Calculated properties

Crystal  Space group  Method  L* value  Color coordinate a*  b*  C*ab
ScPt3Ga2  P63/mmc  DFT-r2SCAN  69  8  -3  9
In2Te3  C2/m  r2SCAN+rVV10  71  -2  -4  4
O3-sodium titanium disulfide  -  DFT-r2SCAN  52  -3  -8  9
Hf4AlGeC2  P-6m2  DFT-r2SCAN  74  4  4  6
UB2C  Pmma  DFT-r2SCAN  74  2  2  3
Ba3LaZn4  P4/mmm  DFT-r2SCAN  82  -3  2  4
LaAgZnGe2  I-4m2  DFT-r2SCAN  76  -1  -3  4
In4SnTe5  I4/mmm  r2SCAN+rVV10  77  -7  -7  10